## water-solvated [Cu(SO<sub>3</sub>)(H<sub>2</sub>O)<sub>3</sub>] complex, square pyramidal, doublet, ligand bound by 2 O; ligand, in any protonation state: sulfite
B3LYP-D4/C-PCM with 12 explicit outer waters results
mean coordination bond length ⟨Cu–O_lig⟩: 2.018 Å
mean copper–oxygen distance for inner-sphere water ligands: 2.097 Å
number of hydrogen bonds donated to outer-sphere water molecules: 6
total number of HBs accepted from the outer solvating waters: 7